DFT results

With r²SCAN, we obtain for Mg15CaSi8 (Pm) a magnetic moment of 0.00 μB/atom.

With GW (G₀W₀@r²SCAN), we obtain for Ba6In4NHOF24 (P1) (start: r²SCAN) a calculated band gap of 5.40 eV.

With r²SCAN+DMFT at 600 K with a fixed double counting, paramagnetic, we obtain for NaSr7Ti4V4N16 (Cm) (double counting: fixed, bands: r2scan, kelvin: 600) a paramagnet's gap by DMFT of 0.0 eV, a paramagnet's largest lasting local moment along one axis by DMFT of 0.49 μB and a largest instantaneous local moment along one axis by DMFT of 1.67 μB.

Calculations on Ba2PdThO6 (R-3) with G₀W₀@r²SCAN, before the exciton yield a calculated band gap by G0W0, before the exciton of 3.46 eV.

Calculations on RuTiTeO7 (P21212) with r²SCAN+rVV10 yield a largest atomic moment of 1.06 μB, a magnetisation of 0.00 T, a size of the spin polarisation at Fermi level of 0.00 % and a lead of parallel spins over the best other order of -151 meV per magnetic atom.

With r²SCAN+rVV10, we obtain for V3Se5 (P21/m) a formation energy of -0.90 eV/atom.

With r²SCAN+DMFT at 600 K with a fixed double counting, we obtain for HfMnSiH (P4/nmm) (double counting: fixed, bands: r2scan, kelvin: 600) a magnetic ions' share of the states at the poorer edge of the gap by DMFT, taken as 0 if there is no gap or a wide band sets it of 0.00 %.

Calculations on SrCu2B2O6 (I-42m) with HSE06 yield a mean altermagnetic splitting in HSE06 of 0.048 eV.

With r²SCAN+U, we obtain for NiFe2SiO6 (P-1) a largest atomic moment of 3.92 μB and a lead of parallel spins over the best other order of -142 meV per magnetic atom.

Calculations on AuCuSe (P21) (spin-restricted) with r²SCAN+rVV10 yield a volume of 20.2 Å³/atom.

Calculations on ZrAl6Sr7O18 (R-3) with the RPA on formation and cohesion (on r²SCAN's orbitals) yield a cohesive energy by the RPA of 5.84 eV per atom.

Calculations on Te2Se2O3 (P-62c) with r²SCAN+rVV10 yield a volume of 21.7 Å³/atom.